Calculated properties

DFT-r2SCAN gives orthorhombic GaAu₂Rb (space group Pmna) a net spin moment of 0.00 μ_B/atom.

DFT-r2SCAN predicts that cubic Re₂WTa₃C (space group Fd-3m) has a net spin moment of 0.00 μ_B/atom.

DFT-r2SCAN gives orthorhombic IrOsRe₆ (space group Pmm2) a net spin moment of 0.00 μ_B/atom.

DFT-r2SCAN predicts that LaAcBeS4 (space group Imma) has a net spin moment of 0.00 μ_B/atom.

DFT-r2SCAN predicts that CrMoN4 (space group Pmmn) has a net spin moment of 0.00 μ_B/atom.

r²SCANh predicts that Mg2Ti3O8 (space group P31c) has a net spin moment of 0.00 μ_B/atom.

DFT-PBEsol gives tetragonal ZnNb₄Sc₂ (space group I4/mmm) a net spin moment of 0.00 μ_B/atom.

DFT-r2SCAN predicts that KNaAu2O4 (space group C2/m) has a net spin moment of 0.00 μ_B/atom.

DFT-r2SCAN predicts that La2BiSbO4Se2 (space group Amm2) has a net spin moment of 0.00 μ_B/atom.

DFT-r2SCAN gives C14 Laves phase Cd₂Ca a net spin moment of 0.00 μ_B/atom.

DFT-r2SCAN predicts that orthorhombic Zn₂HgSb₃ (space group Pbca) has a net spin moment of 0.00 μ_B/atom.

DFT-r2SCAN predicts that SrC3I (space group P21/m) has a net spin moment of 0.00 μ_B/atom.